Calculated properties

crystal & system & functional & remark & C_Q(¹¹⁵In) [MHz] \\
\hline
amorphous-phase InGaZnO$_4$ & In atom (bonded to 5 O; 2.76 Å from the defect) at an O vacancy holding one H (charge -1; as H on metal; the missing O was bonded to 2 In and 1 Ga; nearest metals Ga at 2.1 Å, Ga at 2.3 Å, In at 2.6 Å, In at 2.8 Å and In at 3.5 Å) & HSE06 on r²SCAN geometries & such values missed their lab check, which had only other elements; a learned potential made the glass; it may ionize in a larger cell; metals trap two of the electrons, and in HSE06 such forms are almost never as stable as charge +1 & 326 \\